At the r2SCAN with a full core hole level, an O atom (neighbours Ga at 1.93 Å (which has 4 O), Ga at 1.98 Å (5 O), Zn at 2.06 Å (4 O), In at 2.33 Å (6 O); 2.44 Å from the defect) at an O vacancy (charge 0; the missing O was bonded to 1 In, 1 Ga and 2 Zn; nearest metals Zn at 1.4 Å, Zn at 1.7 Å, In at 2.3 Å, Ga at 2.7 Å and Ga at 3.1 Å) in a-InGaZnO<sub>4</sub> (cooling rate 3 K/ps) (1 eV broadening, energies calibrated against the measured ZnO peak) (remark: not checked against measurements; a learned potential made the glass; includes a lasting rearrangement of the glass) shows an O K-edge XAS peak cross-section (1st of 2 peaks) of 1.45 Mb and an O K-edge absorption cross section at the 2nd of 2 peaks of 0.72 Mb.